Q: What does r²SCAN shifted to the HSE06 gap with spin–orbit coupling give for PbAt2 (P63mc)?
A: The refractive index at long wavelengths is 3.18, the electronic permittivity is 10.1, the refractive index at 589 nm is 3.61, the birefringence at long wavelengths is 0.290, the birefringence at 589 nm is 0.177 and the onset of direct absorption at 1 per μm is 0.94 eV.

Task: estimate the DFT (r2SCAN) result for CrP (P-6m2).
Answer: mean Bader charge (Cr) 0.81 e and mean Bader charge (P) -0.81 e

Task: estimate the DFT (r2SCAN) result for Au1 Cu2 Pt3 (#70).
Answer: formation energy -0.10 eV per atom

Q: What does DFT (r2SCAN) give for Nb1 S4 Sn2 Ta1 (#187)?
A: The reflectance (450 nm) is 40 %, the reflectance (550 nm) is 38 %, the reflectance (633 nm) is 45 % and the reflectance (650 nm) is 48 %.

Task: estimate the DFT (r2SCAN) result for Ba1 Pt2 Sr1 (#38).
Answer: absorption of a small sphere in water (400 to 700 nm) 14 μm²/μm³ and absorption of a small sphere in water (700 to 1350 nm) 4.9 μm²/μm³

Q: What does r²SCAN+rVV10 give for Bi2 K1 Rb2 (#15)?
A: The volume is 43.9 Å³ per atom.

Q: What does r²SCAN+rVV10 give for Au2 Ba8 Rh1 (#12)?
A: The volume is 50.3 Å³ per atom.

Q: What does r²SCAN+rVV10 give for Al4 In1 Te7 (#31)?
A: The hole mass (along a) is 2.4 m_e, the hole mass (along c) is 3.9 m_e and the hole mass (along b) is 4.1 m_e.

Q: What does DFT (r2SCAN) give for Ba1 Ga1 H1 Sn1 (#156)?
A: The elastic constant (C11) is 107 GPa, the elastic constant (C12) is 21.4 GPa, the elastic constant (C13) is 20.3 GPa, the elastic constant (C33) is 55.0 GPa, the elastic constant (C44) is 32.6 GPa and the elastic constant (C14) is -14.1 GPa.

Task: estimate the DFT (r2SCAN) result for Ba1 Mn2 S5 Y1 (#123).
Answer: formation energy -1.69 eV per atom

Task: estimate the DFT (r2SCAN) result for Bi1 C1 Sc2 (#194).
Answer: interband ε2 (3 eV) 10 and interband ε2 (5 eV) 10

Task: estimate the DFT (r2SCAN) result for Bi2O3 (P42/nmc).
Answer: electron effective mass 0.33 electron masses